Computed values

| crystal | system | functional | result |
|---|---|---|---|
| pre-reaction complex of the gas-phase ligand exchange PtH3F3 + BH3 → PtH4F2 + BH2F | triplet electronic state | ωB97X-D3(BJ) | Pt-F distance (bond that the reaction breaks) 2.35 Å; Pt-F Mayer bond order (bond that the reaction breaks) 0.09; B-H distance (bond that the reaction breaks) 1.28 Å; B-H Mayer bond order (bond that the reaction breaks) 0.67; Pt-H distance (bond that the reaction forms) 3.24 Å; Pt-H Mayer bond order (bond that the reaction forms) 0.00 |
| pre-reaction complex of the gas-phase protolysis PtF6 + (CH3)2NNH2 → Pt(CH3N(CH3)NH)F5 + HF | triplet electronic state | ωB97X-D3(BJ) | Pt-F distance (bond that the reaction breaks) 1.96 Å; Pt-F Mayer bond order (bond that the reaction breaks) 0.57; H-N distance (bond that the reaction breaks) 1.04 Å; H-N Mayer bond order (bond that the reaction breaks) 0.89; Pt-N distance (bond that the reaction forms) 3.46 Å; Pt-N Mayer bond order (bond that the reaction forms) 0.02 |